First-principles data

At the r2SCAN level, ZnSiO3 (Pnma, #62) shows a formation energy from the elements of -2.29 eV/atom. As measured, ZnSiO3 (phase not stated) has a formation enthalpy of -294.6 kcal/mol (298 K). At the LDA level, Fr2AsOF5 (I4mm, #107) (remark: doubtful: it includes the strain energy of another functional's geometry) shows a formation energy from the elements of -2.53 eV/atom. According to rev-vdW-DF2, an ultrathin sheet of Sn2PtS6 (C2/m, #12) (layer count 1) has a formation energy from the elements of -0.45 eV/atom. According to optB88-vdW, MoPt3 (P63/mmc) (remark: doubtful: it includes the strain energy of another functional's geometry) has a formation energy from the elements of -0.24 eV/atom.